First-principles data

1. Nb2Os3Sn2 (R3m, rhombohedral), -3% [0001] uniaxial strain, lateral dimensions fixed: r2SCAN median optical transition energy 2.949 eV, E_strain 19.95 meV per atom, uniaxial stress (tension positive) -12.19 GPa
2. AgGaSO (Pc), P1 order with 50% unlike pairs: B1WC median optical transition energy 7.093 eV
3. MoO3 (P-421m): r2SCAN median optical transition energy 5.039 eV
4. chalcopyrite cadmium silicon diarsenide (I-42d, tetragonal): SCAN median optical transition energy 3.762 eV